Simulation summary

Tb4OsBr4 (space group C2/c)
functional: r2SCAN+rVV10
electron effective mass at 6° from the normal to the ab plane: 1.5 m_e
electron effective mass m_e* at 6° from a: 3.5 m_e
conduction-band effective mass along b: 5.9 m_e

C12H10Br2CdN4S4 (space group P2_12_12)
functional: r2SCAN+rVV10
electron effective mass along c: 2.8 m_e
conduction-band effective mass along b: 4.4 m_e
electron effective mass along [100]: 7.9 m_e

Rb4AtBr3 (space group Cmmm)
functional: r2SCAN+rVV10
electron effective mass along [100]: 0.35 m_e
electron effective mass along c: 0.36 m_e
conduction-band effective mass along b: 0.36 m_e

orthorhombic perovskite calcium hafnium oxide
functional: r2SCAN
conduction-band effective mass along b: 0.71 m_e
electron effective mass along [100]: 1.0 m_e
electron effective mass along c: 1.3 m_e

TlIn2Br3 (space group P2_1/m)
functional: r2SCAN+rVV10
conduction-band effective mass at 2° from the c axis: 0.30 m_e
conduction-band effective mass along b: 0.32 m_e
electron mass in a direction 2° away from the perpendicular to the b–c plane: 0.39 m_e

Fr2LiAl3F12 (space group R-3m)
functional: r2SCAN
electron effective mass in the ab plane: 0.46 m_e
electron effective mass along c: 0.44 m_e

Rb4Au2O (space group I4/mmm)
functional: r2SCAN
electron effective mass in the ab plane: 0.41 m_e
electron effective mass along c: 1.6 m_e

Cm2WN4 (space group Fddd)
functional: r2SCAN
electron effective mass along [100]: 0.28 m_e
conduction-band effective mass along b: 0.47 m_e
electron effective mass along c: 0.56 m_e

Li2CeYSe4 (space group P2/m)
functional: r2SCAN
conduction-band effective mass at 4° from the c axis: 0.60 m_e
conduction-band effective mass along b: 0.68 m_e
electron mass in a direction 4° away from the perpendicular to the b–c plane: 0.69 m_e

RuO(PO4) (space group C2/c)
functional: r2SCAN
electron effective mass at 13° from the normal to the ab plane: 1.2 m_e
conduction-band effective mass along b: 2.1 m_e
electron effective mass m_e* at 13° from a: 2.5 m_e

CsFeGaF6 (space group Imma)
functional: r2SCAN+U
conduction-band effective mass along b: 0.50 m_e
electron effective mass along c: 0.52 m_e
electron effective mass along [100]: 0.56 m_e

YAuOSe (space group P4/nmm)
functional: r2SCAN
electron effective mass in the ab plane: 0.24 m_e
electron effective mass along c: 0.26 m_e

K3Y2BiO6 (space group C2/m)
functional: r2SCAN
electron effective mass at 10° from [101]: 2.3 m_e
conduction-band effective mass along b: 7.8 m_e
electron effective mass at 15° from [10−1]: 9.4 m_e

Mg14ZnNiO16 (space group Pmmm)
functional: r2SCAN+U
electron effective mass along c: 10 m_e
electron effective mass along [100]: 12 m_e

CuUI6 (space group C2)
functional: r2SCAN+rVV10
conduction-band effective mass at 3° from the c axis: 4.8 m_e
electron mass in a direction 3° away from the perpendicular to the b–c plane: 10 m_e

V4O3F9 (space group P1)
functional: r2SCAN+U
electron effective mass at 3° from [1−10]: 4.7 m_e
effective electron mass m*_e (∥ [110]): 21 m_e

C10H20O2Si (space group P-1)
functional: r2SCAN+rVV10
electron effective mass at 17° from [101]: 1.1 m_e
electron effective mass at 26° from [10−1]: 1.4 m_e
electron effective mass at 11° from the normal to the ac plane: 2.5 m_e

K2NaLuP2 (space group Ibam)
functional: r2SCAN+rVV10
conduction-band effective mass along b: 0.92 m_e
electron effective mass along c: 0.92 m_e
electron effective mass along [100]: 1.2 m_e

NaErCl4 (space group P2/c)
functional: r2SCAN+rVV10
conduction-band effective mass at 4° from the c axis: 1.1 m_e
conduction-band effective mass along b: 2.2 m_e
electron mass in a direction 4° away from the perpendicular to the b–c plane: 3.2 m_e

Bi6CrO12 (space group R-3)
functional: r2SCAN
electron effective mass in the ab plane: 1.7 m_e
electron effective mass along c: 1.2 m_e

EuAl2Te4 (space group P4/nbm)
functional: r2SCAN+rVV10
electron effective mass in the ab plane: 0.32 m_e
electron effective mass along c: 0.24 m_e

Rb3La2CeTe6 (space group C2/m)
functional: r2SCAN+rVV10
electron effective mass along [100]: 14 m_e
conduction-band effective mass along b: 14 m_e

SrFeTeO6 (space group P-31c)
functional: r2SCAN+U
electron effective mass in the ab plane: 1.4 m_e
electron effective mass along c: 3.7 m_e

KRhHCl6 (space group P1)
functional: r2SCAN+rVV10
electron effective mass at 10° from [11−1]: 1.3 m_e
electron effective mass at 7° from [111]: 1.7 m_e
electron effective mass at 3° from [1−10]: 16 m_e